Crystal & Space group & Functional & Remark & Result \\
\hline
GdZrCu$_4$Si$_4$ & P4/mmm & DFT-r2SCAN & - & bulk modulus B$_0$ 138 GPa \\
Pb8ScIn15O40 & Cm & DFT-r2SCAN & - & formation energy -1.55 eV/atom \\
Sc$_5$Sn$_3$ (11$\bar{2}$2) surface & P6$_3$/mcm & DFT-r2SCAN & - & γ$_{surf}$ 1.25 J/m^2 \\
Fe$_2$IrGa (110) surface & F$\bar{4}$3m & DFT-r2SCAN & on (110), next to Fe and Ga & r2SCAN dissociative adsorption energy of N$_2$ (adjacent fragments) -0.13 eV \\